Computed values

| Crystal | Symmetry | Method | Remark | Magnetization M [μ_B/atom] |
|---|---|---|---|---|
| YAu<sub>3</sub>Zn<sub>2</sub> | Pnma, orthorhombic | DFT-r2SCAN | - | 0.00 |
| BaSrZrNbO6 | P4mm | DFT-PBEsol | - | 0.00 |
| HfNF | P2<sub>1</sub>/c, monoclinic | DFT-HSE06 | - | 0.00 |
| Ti<sub>4</sub>O<sub>5</sub> | I4/m, tetragonal | DFT-r2SCAN | - | 0.00 |
| MgMnGe | P4/nmm, tetragonal | DFT-r2SCAN | - | 0.00 |
| Rh<sub>2</sub>CrSn | I4/mmm, tetragonal | DFT-r2SCAN | - | 0.00 |
| Nb<sub>2</sub>Co<sub>3</sub>Ga | P6<sub>3</sub>/mmc, hexagonal | DFT-r2SCAN | - | 1.07 |
| Mg2SeS | R3m | r2SCAN+rVV10 | - | 0.00 |
| HfZr2Pt9 | P4/mmm | DFT-r2SCAN | - | 0.00 |
| ZnSn(BO3)2 | R-3 | r2SCAN+rVV10 | - | 0.00 |
| Fe<sub>5</sub>Co<sub>6</sub>Si | Immm, orthorhombic | DFT-r2SCAN | - | 2.11 |
| CaAu6Ge2 | P4/mmm | DFT-r2SCAN | - | 0.00 |
| Cu16Cd8Sn7ReTe16S16 | Fmm2 | r2SCAN+rVV10 | the magnetic order is undecided | 0.02 |
| ordered Sc<sub>0.125</sub>Al<sub>0.875</sub>N | Cm, monoclinic | DFT-HSE06 | - | 0.00 |
| Cu<sub>16</sub>Mg<sub>7</sub>TiSn<sub>8</sub>Te<sub>32</sub> | I-42m, tetragonal | r2SCAN+rVV10 | the magnetic order is undecided | 0.03 |
| TaNb<sub>2</sub>Te<sub>6</sub> | C2/m, monoclinic | r2SCAN+D4 | - | 0.00 |
| monoclinic ordered ZnPbSb0.5P1.5 | C2 | r2SCAN+rVV10 | - | 0.00 |
| Ba<sub>8</sub>Pt<sub>8</sub>MoTe<sub>7</sub>O<sub>48</sub> | P312, trigonal | r2SCANh | - | 0.00 |
| PrAuIn | P-62m, hexagonal | DFT-r2SCAN | 4f moments left out | 0.00 |
| BaAl(BO3)F2 | P-62c | r2SCAN+rVV10 | - | 0.00 |
| Sr3GeS4 | R3m | r2SCAN+rVV10 | - | 0.00 |
| Sr<sub>2</sub>OI<sub>2</sub> | Ibam, orthorhombic | DFT-r2SCAN | - | 0.00 |
| In2SiS3 | P-1 | r2SCAN+rVV10 | - | 0.00 |
| CaAl2Se2S2 | Fddd | DFT-HSE06 | - | 0.00 |